amorphous Zr3Ti by r2SCAN (remark: a learned potential made the glass) => density 6.123 g/cm³, mean coordination 12.065, mean bond length 3.123 Å, formation energy 0.136 eV/atom
amorphous Si62Ba38 oxide by r2SCAN+rVV10 (remark: a learned potential made the glass) => density 3.837 g/cm³, Young's modulus 60.418 GPa, mean coordination of the cations 5.405, mean bond length 2.267 Å, formation energy -3.150 eV/atom
amorphous GaGeAsSe (atomic ratio Ga:Ge:As:Se = 23:21:23:33) by r2SCAN+rVV10 (remark: a learned potential made the glass) => density 4.940 g/cm³, Young's modulus 44.357 GPa, mean coordination 3.327, mean bond length 2.468 Å, formation energy -0.234 eV/atom
amorphous Si23.4Ba14.9O61.7 by r2SCAN+rVV10 (remark: a learned potential made the glass) => density 3.83 g/cm³
amorphous Zn25.2In19.8O55 by r2SCAN+rVV10 (remark: a learned potential made the glass) => density 6.23 g/cm³
amorphous La12.8Nb11.4Hf9.4O66.4 by r2SCAN+rVV10 (remark: a learned potential made the glass) => density 6.52 g/cm³
amorphous Sn24.3In8.1Al2.8O64.9 by r2SCAN+rVV10 (remark: a learned potential made the glass) => density 6.486 g/cm³, Young's modulus 123.433 GPa, mean coordination of the cations 5.721, mean bond length 2.070 Å, formation energy -1.856 eV/atom
amorphous La19.9Al14.5Si4.7O60.9 by a learned potential => density 4.793 g/cm³, number density 67.688 atoms/nm³, mean coordination of the cations 5.597
amorphous In26.8Sn5.5Ga4.7Zn2.4O60.6 by r2SCAN+rVV10 (remark: a learned potential made the glass) => density 6.604 g/cm³, Young's modulus 110.801 GPa, mean coordination of the cations 5.506, mean bond length 2.112 Å, formation energy -1.794 eV/atom
amorphous Si–Mg–Y–O–N (32.3 at.% Si, 3.8 at.% Mg, 1.9 at.% Y, 43.4 at.% O and 18.6 at.% N) by a learned potential => density 2.720 g/cm³, number density 77.125 atoms/nm³, mean coordination of the cations 4.172
amorphous FeGaB (atomic ratio Fe:Ga:B = 56:9:35) by r2SCAN (remark: a learned potential made the glass) => density 7.030 g/cm³, mean coordination 11.735, mean bond length 2.387 Å, formation energy -0.009 eV/atom
amorphous Si9.7Te23.7O66.7 by r2SCAN+rVV10 (remark: a learned potential made the glass) => density 4.778 g/cm³, Young's modulus 50.071 GPa, mean coordination of the cations 4.074, mean bond length 1.868 Å, formation energy -1.609 eV/atom
amorphous Ti19.5Bi10.8Ga5.8O63.9 by r2SCAN+rVV10 (remark: a learned potential made the glass) => density 5.796 g/cm³, Young's modulus 82.337 GPa, mean coordination of the cations 5.363, mean bond length 2.051 Å, formation energy -2.575 eV/atom
amorphous Sn21.6Hf6.5Al3.4In2.7O65.6 by r2SCAN+rVV10 (remark: a learned potential made the glass) => density 6.950 g/cm³, Young's modulus 137.339 GPa, mean coordination of the cations 5.892, mean bond length 2.066 Å, formation energy -2.259 eV/atom
amorphous Ga17.8In11.3Zn6.9Sn4.5O59.5 by r2SCAN+rVV10 (remark: a learned potential made the glass) => density 6.038 g/cm³, Young's modulus 114.736 GPa, mean coordination of the cations 5.058, mean bond length 2.023 Å, formation energy -1.845 eV/atom
amorphous Ga16.3In16.3Zn9.2O58.2 by r2SCAN+rVV10 (remark: a learned potential made the glass) => density 5.98 g/cm³
amorphous W68Y20Al12 by r2SCAN (remark: a learned potential made the glass; the alloy has partly unmixed) => density 12.6 g/cm³
amorphous Ge2AsSe7 by a learned potential => density 3.971 g/cm³, number density 30.940 atoms/nm³, mean coordination 2.504
amorphous Ta64Hf27Si9 oxide by r2SCAN+rVV10 (remark: a learned potential made the glass) => density 7.658 g/cm³, Young's modulus 104.984 GPa, mean coordination of the cations 5.690, mean bond length 1.982 Å, formation energy -3.188 eV/atom
amorphous B21.5Mg11Zr8.1O59.4 by r2SCAN+rVV10 (remark: a learned potential made the glass) => density 3.219 g/cm³, Young's modulus 89.200 GPa, mean coordination of the cations 4.310, mean bond length 1.819 Å, formation energy -2.908 eV/atom
amorphous SnSbTe (atomic ratio Sn:Sb:Te = 12:52:36) by r2SCAN+rVV10 (remark: a learned potential made the glass) => density 6.125 g/cm³, Young's modulus 29.188 GPa, mean coordination 3.008, mean bond length 2.943 Å, formation energy 0.020 eV/atom
amorphous Zr70La30 oxynitride with 20% N by r2SCAN+rVV10 (remark: a learned potential made the glass) => density 5.77 g/cm³
amorphous Al23.5Y20.8O34N21.7 by r2SCAN+rVV10 (remark: a learned potential made the glass) => density 4.22 g/cm³
amorphous La19.5Sr12.5Al5Si4.6O58.4 by r2SCAN+rVV10 (remark: a learned potential made the glass) => density 5.128 g/cm³, Young's modulus 71.770 GPa, mean coordination of the cations 5.898, mean bond length 2.381 Å, formation energy -3.426 eV/atom
amorphous Co80Fe10P10 by r2SCAN (remark: a learned potential made the glass) => density 8.363 g/cm³, mean coordination 12.44, mean bond length 2.510 Å, formation energy -0.007 eV/atom
amorphous Si89Sr11 oxide by r2SCAN+rVV10 (remark: a learned potential made the glass) => density 2.49 g/cm³
amorphous CoYHf (atomic ratio Co:Y:Hf = 73:19:8) by r2SCAN (remark: a learned potential made the glass) => density 8.10 g/cm³
amorphous GeTeSe (atomic ratio Ge:Te:Se = 28:66:6) by r2SCAN+rVV10 (remark: a learned potential made the glass) => density 5.328 g/cm³, Young's modulus 21.365 GPa, mean coordination 2.623, mean bond length 2.654 Å, formation energy 0.042 eV/atom
amorphous GaGeSiTe (atomic ratio Ga:Ge:Si:Te = 14:27:13:46) by r2SCAN+rVV10 (remark: a learned potential made the glass) => density 5.040 g/cm³, Young's modulus 34.711 GPa, mean coordination 3.213, mean bond length 2.586 Å, formation energy -0.018 eV/atom
amorphous In56Sn44 oxide by r2SCAN+rVV10 (remark: a learned potential made the glass) => density 6.706 g/cm³, Young's modulus 120.242 GPa, mean coordination of the cations 5.780, mean bond length 2.118 Å, formation energy -1.779 eV/atom
amorphous Al24.4Y7.7Zr6.6O61.3 by r2SCAN+rVV10 (remark: a learned potential made the glass) => density 4.111 g/cm³, Young's modulus 142.065 GPa, mean coordination of the cations 5.228, mean bond length 2.000 Å, formation energy -3.438 eV/atom
amorphous Ge5Se85Te10 by r2SCAN+rVV10 (remark: a learned potential made the glass) => density 4.40 g/cm³